First-principles data

| crystal | symmetry | case | method | remark | γ<sub>surf</sub> [J/m^2] | observed |
|---|---|---|---|---|---|---|
| trigonal In<sub>3</sub>P<sub>2</sub>Sb | P3m1 | (11-20)-oriented surface, 4.3 Å thick layer | DFT (LDA) | doubtful: it includes the strain energy of another functional's geometry | 0.55 | - |
| rhombohedral HfZrCN | R3m | (11-20)-oriented surface, 4.9 Å thick layer | MACE-MPA-0 (machine-learned potential) | - | 3.00 | - |
| rhombohedral Mg<sub>2</sub>Sn<sub>2</sub>As<sub>3</sub> | R3m | (11-20)-oriented surface, 10.1 Å thick layer | DFT (LDA) | doubtful: it includes the strain energy of another functional's geometry | 0.54 | - |
| orthorhombic SnSiO<sub>4</sub> | Pmn2<sub>1</sub> | (100)-oriented surface, 4.4 Å thick layer | DFT-PBE | doubtful: it includes the strain energy of another functional's geometry | 1.59 | - |
| β-Sn | I41/amd | (110) surface, 16.5 Å film | DFT (LDA) | doubtful: it includes the strain energy of another functional's geometry | 0.74 | Sn (I41/amd): mean surface energy = 0.68 J/m² (at the melting point) |
| trigonal NiPd | P-3m1 | (10-10)-oriented surface, 4.7 Å thick layer | MEAM (force field) | - | 1.28 | - |
| NiAs-type PtSn | P6<sub>3</sub>/mmc | (10-10)-oriented surface, 3.6 Å thick layer | WC | doubtful: it includes the strain energy of another functional's geometry | 1.14 | - |
| B2 ScRu | Pm-3m | (110) surface, 13.6 Å film | DFT-r2SCAN | doubtful: it includes the strain energy of another functional's geometry | 2.03 | - |
| Al3P2As | Pmn21 | (100) surface, 3.9 Å film | PET-OMAD-S (machine-learned potential) | - | 0.78 | - |
| monoclinic Zn<sub>5</sub>S<sub>4</sub>Se | Cm | (010)-oriented surface, 5.7 Å thick layer | DFT-PBE | doubtful: it includes the strain energy of another functional's geometry | 0.52 | - |
| trigonal CoNi<sub>2</sub>Si<sub>6</sub> | P-3m1 | (10-10)-oriented surface, 9.9 Å thick layer | MACE-MPA-0 (machine-learned potential) | - | 1.43 | - |
| Zn2SeTe | P3m1 | (11-20) surface, 6.3 Å film | DFT-PBE | - | 0.21 | - |
| TaNbCN | R-3m | (11-20) surface, 4.7 Å film | PET-OMAD-S (machine-learned potential) | - | 3.01 | - |
| WZ aluminum arsenide | - | (10-10)-oriented surface, 3.5 Å thick layer | revPBE | doubtful: it includes the strain energy of another functional's geometry | 0.50 | - |
| rhombohedral Ga<sub>2</sub>CS | R3m | (11-20)-oriented surface, 7.0 Å thick layer | PBE+D3(BJ) | doubtful: it includes the strain energy of another functional's geometry | 1.20 | - |
| Ce2O3 | P-3m1 | (0001) surface, 17.8 Å film | DFT-PBEsol | - | 0.82 | - |
| rock salt aluminum nitride | - | (110)-oriented surface, 10.0 Å thick layer | DFT-PBE | doubtful: it includes the strain energy of another functional's geometry | 3.18 | - |
| tetragonal Ga<sub>2</sub>AlAs<sub>2</sub>Sb | I-4m2 | (100)-oriented surface, 4.2 Å thick layer | DFT-PBEsol | doubtful: it includes the strain energy of another functional's geometry | 0.55 | - |
| orthorhombic PdAuSn<sub>8</sub> | C222 | (010)-oriented surface, 17.7 Å thick layer | DFT-PBE | - | 0.33 | - |
| orthorhombic RhIrO<sub>4</sub> | Cmmm | (010)-oriented surface, 6.4 Å thick layer | DFT-PBE | doubtful: it includes the strain energy of another functional's geometry | 1.06 | - |
| orthorhombic indium (In) | Cmce | (001)-oriented surface, 7.6 Å thick layer | DFT-PBE | doubtful: it includes the strain energy of another functional's geometry | 0.17 | In (I4/mmm): mean surface energy = 0.63 J/m² (generally measured just below the melting point) |
| tetragonal HfZr<sub>2</sub>Ti<sub>2</sub>N<sub>5</sub> | I4/mmm | (110)-oriented surface, 6.7 Å thick layer | PET-MAD-S 1.6 (machine-learned potential) | - | 1.37 | - |
| hexagonal CaFI | P6<sub>3</sub>/mmc | (11-20)-oriented surface, 11.0 Å thick layer | DFT (LDA) | doubtful: it includes the strain energy of another functional's geometry | 0.23 | - |
| Föppl-structure lithium peroxide | - | (11-20)-oriented surface, 6.3 Å thick layer | DFT-PBE | - | 0.79 | - |